Calculations on F on O's site next to Ti on Hf's site in monoclinic HfO2 in P21/c (charge -1, spin 1, on the O site with 3 Hf at a mean 2.08 Å, about C1 symmetry, nucleus: O with 3 Hf at 2.09 to 2.21 Å and 1 Ti at 2.24 Å, 2.24 Å from the atom with the most spin) with r²SCAN on HSE06 geometries yield an e²qQ/h for ¹⁷O of 0.33 MHz and a spin-up minus spin-down electron count in the atom's Voronoi cell of 0.041 electrons.
With r²SCAN on HSE06 geometries, we obtain for the Ga–F complex (Ga$_\text{Si}$–F$_\text{C}$) in 4H-SiC in P6$_3$mc (4H polytype, charge +1, spin 1/2, on the hexagonal site of Si and the quasi-cubic site of C, about C1 symmetry, nucleus: Si with 4 C at 1.88 to 1.89 Å, 2.91 Å from the atom with the most spin) (remark: this charge is never the stable one) a spin-up minus spin-down electron count in the atom's Voronoi cell of 0.021 electrons.
With DFT-r2SCAN, we obtain for a near-interface V_N in a pseudomorphic Al$_{0.25}$Ga$_{0.75}$N/GaN(0001) heterostructure (0.9 Å into the GaN from interface 2, the N face, (000-1), of GaN against Al0.25Ga0.75N, total charge +2, reaction: H in the N vacancy → the vacancy + H on a nearby anion) (remark: one path at one site in one model; only H's modes are counted; not checked against measurements) a forward-barrier shift from zero-point motion with hydrogen of 0.011 eV, a change in forward barrier height due to zero-point energy, deuterated of 0.008 eV, a ZPE(transition state) − ZPE(final state) for hydrogen of -0.154 eV, a zero-point vibrational energy correction to the reverse activation barrier, deuterium isotope of -0.109 eV, a ZPE correction to ΔE$_{rxn}$ with ordinary hydrogen (protium) of 0.165 eV and a ZPE correction to the reaction energy (D) of 0.116 eV.
Calculations on cleavage of the Si-Si linkage in the Si cluster model SiH$_3$-SiH$_3$ by H2O in aqueous solution (+2 explicit H2O, pure H2O, direct, no adduct) with r²SCAN-D4/SMD//B3LYP-D4 (remark: this method missed its lab check) yield a ΔG(separated reactants → reactant complex) at 25 °C of 21.9 kJ/mol, a TS Gibbs energy relative to the separated reactants at 25 °C (Si-O formation, Si-Si rupture, H transfer) of 138.5 kJ/mol and a relative Gibbs energy of the post-reaction complex (25 °C, separated reactants as zero) of -51.0 kJ/mol.
With HSE06-D3(BJ)//r²SCAN+rVV10, we obtain for the reaction GeH2(g) + Cl* → GeH2Cl* (insertion in a surface bond) at a surface Si atom on chlorine-terminated Si(111) surface (simulation box cross-sectional area: 1.15 nm2) (remark: its k-points omit Γ, so the gap may be too wide) a computed E$_{gap}$ (thin slab, incl. surface states, before reaction) of 1.62 eV, an ε$_{HOMO}$ of the starting slab relative to the vacuum level of -6.28 eV, a position of the initial slab's lowest empty electronic state relative to E$_{vac}$ of -4.66 eV and a computed electronic gap of the thin slab model with its surface states after reaction and before any product desorbs of 1.63 eV.
With DFT-r2SCAN, we obtain for Ti at the coincidence boundary between Cu (111) and Mo (110) (Cu-site substitution (most open site), one solute atom every 1.11 nm², 10:8 lattice match of surface cells, rotated 5.3°, Mo under 0.3% and -1.7% strain) (remark: not checked against measurements; an idealized interface, with no sites tried inside the Mo) an E$_{seg}$ relative to a substitutional site in bulk Cu (negative if bound) of -0.56 eV.
Calculations on gaseous Mo((CH3)3CN)2(CH3NCH2)(N(CH3)2) with ωB97M-V//ωB97X-D3(BJ) yield a ground-state spin multiplicity of 2.
With DFT-HSE06, we obtain for the vacancy–W complex (V$_\text{Zn}$–W$_\text{In}$) in InGaZnO$_4$ in P2/m (Ga and Zn ordered in rows, charge 0, spin 1/2, on the In site with 6 O at a mean 2.19 Å, about C1 symmetry, nucleus: In with 6 O at 2.15 to 2.22 Å, 3.32 Å from the atom with the most spin) (remark: sensitive to the k-mesh) an e²Qq/h of ¹¹⁵In of 165 MHz, an asymmetry parameter η of 0.41, a spin-up minus spin-down electron count in the atom's Voronoi cell of 0.007 electrons, a local s-channel spin population (PAW-sphere projection) of 0.007 electrons and a PAW-sphere p spin population of the atom of 0.002 electrons.
Calculations on an In atom (bonded to 4 O; 3.49 Å from the defect) at interstitial H (charge -1; as H on metal; nearest metals Zn at 1.7 Å, Zn at 1.7 Å, Zn at 2.1 Å, In at 3.4 Å and Zn at 3.5 Å) in non-crystalline In-Zn oxide of metal composition In:Zn = 1:1 with LAK on r²SCAN geometries (remark: such values missed their lab check, which had only other elements; a learned potential made the glass; usually not the lowest form at this charge; includes a lasting rearrangement of the glass) yield a ¹¹⁵In quadrupolar coupling constant C_Q of 395 MHz.
With r²SCAN+rVV10, we obtain for a Ru atom (bonded to H and 6 C, and to 2 Si and Ni of the surface) of intact adsorbed Ru(EtCp)2 on clean (010) face of orthorhombic NiSi (Pnma, shortest axis b) (surface coverage 0.44 nm⁻²) (remark: the thin slab distorts; the surface is metastable, as it has a lower form; partly dissociated, with a bond stretched by over 18%) a z − z(top heavy atom of the adsorbate-free surface) of 1.6 Å.
With DFT-HSE06, we obtain for the Na–N complex (Na$_\text{Mg}$–N$_\text{O}$) in MgO (charge -1, spin 1/2, about C4v symmetry, nucleus: O with 5 Mg at 2.00 to 2.09 Å and 1 Na at 2.22 Å, 3.11 Å from the atom with the most spin, mean of 4 alike) a ¹⁷O isotropic hyperfine coupling constant of -2.80 MHz, a ¹⁷O dipolar hyperfine coupling T (A∥ = a$_{iso}$ + 2T) of -2.06 MHz, an e²qQ/h for ¹⁷O of 1.26 MHz, an asymmetry parameter η of 0.00, a spin-up minus spin-down electron count in the atom's Voronoi cell of 0.010 electrons and a PAW-sphere p spin population of the atom of 0.009 electrons.
Calculations on an O atom (neighbours Ga at 1.88 Å (which has 4 O), Ga at 1.91 Å (4 O), Zn at 1.91 Å (3 O); 2.35 Å from the defect) at an O vacancy (charge +2; the missing O was bonded to 1 Ga and 3 Zn; nearest metals Ga at 2.1 Å, Zn at 2.2 Å, Zn at 2.3 Å, Zn at 2.4 Å and Zn at 3.7 Å) in non-crystalline Ga-Zn oxide of metal composition Ga:Zn = 1:1 (1 eV broadening applied, energy calibrant: measured ZnO peak) with r²SCAN with a full core hole (remark: such values missed their lab check; a learned potential made the glass) yield an E$_{onset}$ (O K-edge, σ = 0.25 Mb) of 532.06 eV, an O K-edge XAS centroid (528–548 eV) of 538.69 eV, an E$_{peak}$ (O K-edge XAS, peak 1 of 3) of 533.5 eV, a photon energy of O K-edge absorption peak 2 of 3 of 538.9 eV and an O K-edge photoabsorption peak location (no. 3 of 3) of 542.6 eV.